Simulation summary

BaAlSiN₃ (No. 4) | PET-MAD-S 1.6 (machine-learned potential) | bulk modulus B 161 GPa